silicon(IV) oxide in Ima2, no. 46 (under biaxial strain of -1% in the (001) plane) was studied in non-SCC DFTB (tight binding), where its strain energy equals 1.394 meV/atom and its mean biaxial stress (tension positive) equals -1.334 GPa. perovskite KZnF3 in Pm-3m (-2% uniaxial strain along [001]) was studied in PET-OMat-S (machine-learned potential), where its strain energy equals 1.771 meV/atom and its uniaxial stress (+ tensile, − compressive) equals -2.033 GPa. Ni2SiTeY2 in R3m, no. 160 (under biaxial strain of -2% in the (0001) plane) was studied in PET-MAD-S 1.6 (machine-learned potential), where its strain energy equals 6.943 meV/atom and its mean biaxial stress (tension positive) equals -2.733 GPa. Within SevenNet-l3i5 (machine-learned potential), Cs2S2Zn in Ibam, no. 72 (+4.5% (001) biaxial strain, out-of-plane dimension fixed) is found to have a strain energy of 12.02 meV/atom and a mean biaxial stress (tension positive) of 1.128 GPa. A two-dimensional crystal of molybdenum(IV) telluride (biaxial in-plane strain ε = +6%) was studied in Stillinger-Weber (force field), where its strain energy equals 77.50 meV/atom and its average in-plane stress (tensile positive) equals 4.934 N/m. GeSi7 in R3, no. 146 (-1.5% (0001) biaxial strain, out-of-plane dimension fixed) was studied in Tersoff (force field), where its strain energy equals 5.751 meV/atom and its mean biaxial stress (tension positive) equals -3.398 GPa. Within GGA-PBEsol, La2TiO5 in Pnma (+2% biaxial strain in the (010) plane) is found to have a strain energy of 6.491 meV/atom and a mean biaxial stress (tension positive) of 3.466 GPa. Within Stillinger-Weber (force field), a two-dimensional crystal of MoSe3TeW (uniaxially strained in-plane by +1.5%, normal to a shortest lattice vector, remaining dimensions unchanged) is found to have a strain energy of 2.464 meV/atom and a σ2D (uniaxial, tensile positive) of 1.598 N/m. Hg3Zn5Se8 in Pm (+2% biaxial strain in the (001) plane) was studied in PET-MAD-S 1.6 (machine-learned potential), where its strain energy equals 5.972 meV/atom and its mean biaxial stress (tension positive) equals 1.865 GPa. Within MACE-MPA-0 (machine-learned potential), Ge2HfTi in Pmma, no. 51 (under biaxial strain of -1.5% in the (001) plane) (remark: doubtful) is found to have a strain energy of 7.662 meV/atom and a mean biaxial stress (tension positive) of -4.852 GPa. As2CoLi2Mn in P-4m2, no. 115 (-0.8% [100] uniaxial strain) was studied in MACE-MPA-0 (machine-learned potential), where its strain energy equals 0.274 meV/atom and its uniaxial stress (+ tensile, − compressive) equals -0.731 GPa. Within GGA-PBE, GeO8SiSn2 in Cmm2, no. 35 (+3% (010) biaxial strain, out-of-plane dimension fixed) is found to have a strain energy of 30.75 meV/atom and a mean biaxial stress (tension positive) of 14.26 GPa. Within MACE-MPA-0 (machine-learned potential), alpha-iron(II) sulphate (+2.4% axial strain along [100] at fixed cross-section) is found to have a strain energy of 3.025 meV/atom and a uniaxial stress (+ tensile, − compressive) of 3.233 GPa. Within MACE-MPA-0 (machine-learned potential), CN4Ti4V in R3m, no. 160 (+1% axial strain along [0001] at fixed cross-section) is found to have a strain energy of 1.289 meV/atom and a uniaxial stress (+ tensile, − compressive) of 4.345 GPa. Al2NiTi in I4/mmm, no. 139 (+3% [001] uniaxial strain) was studied in MACE-MPA-0 (machine-learned potential), where its strain energy equals 3.529 meV/atom and its uniaxial stress (+ tensile, − compressive) equals 2.629 GPa. HfO6Sr2Ti in I4/m, no. 87 (under biaxial strain of +3% in the (110) plane) was studied in GGA-PBEsol, where its strain energy equals 25.07 meV/atom and its mean biaxial stress (tension positive) equals 10.22 GPa. disodium molybdate in Fd-3m, no. 227 (under biaxial strain of -1% in the (001) plane) was studied in CHGNet 0.3.0 (machine-learned potential), where its strain energy equals 0.771 meV/atom and its mean biaxial stress (tension positive) equals -0.840 GPa. Within EAM (force field), FePt3Zr2 in R-3m, no. 166 (shear strain of +3.6% between the [0001] and [1-100] directions) is found to have a strain energy of 3.451 meV/atom and a shear stress σs of 1.813 GPa. Within SevenNet-l3i5 (machine-learned potential), L10 PtZn (under biaxial strain of -0.5% in the (001) plane) is found to have a strain energy of 0.447 meV/atom and a mean biaxial stress (tension positive) of -0.986 GPa. AsClTi in P3m1, no. 156 (under biaxial strain of +1% in the (0001) plane) was studied in r2SCAN+rVV10, where its strain energy equals 1.470 meV/atom and its mean biaxial stress (tension positive) equals 1.203 GPa. CoCuIn2Li4 in R3m, no. 160 (+1.5% (11-20) biaxial strain, out-of-plane dimension fixed) was studied in MACE-MPA-0 (machine-learned potential), where its strain energy equals 2.426 meV/atom and its mean biaxial stress (tension positive) equals 1.597 GPa. As2Mg3P2Sb2 in Cmm2, no. 35 (+1% [010] uniaxial strain) was studied in MACE-MPA-0 (machine-learned potential), where its strain energy equals 0.271 meV/atom and its uniaxial stress (+ tensile, − compressive) equals 0.326 GPa. Pb2Se5Sn8Te5 in Cm, no. 8 (under biaxial strain of -2.4% in the (001) plane) was studied in GGA-PBEsol, where its strain energy equals 9.072 meV/atom and its mean biaxial stress (tension positive) equals -2.187 GPa. Within GGA-PBEsol, Hg2PdZn in Pmm2, no. 25 (under biaxial strain of +1.5% in the (001) plane) (remark: doubtful) is found to have a strain energy of 1.846 meV/atom.